Nb at a Σ = 11 (332)[1-10] symmetric tilt GB in body-centred cubic Mo, substituting for Mo 2.5 Å from the boundary plane, one solute atom per 0.93 nm² | r²SCAN (remark: this method missed its lab check) | E_seg relative to a substitutional site in bulk Mo (negative if bound) 0.12 eV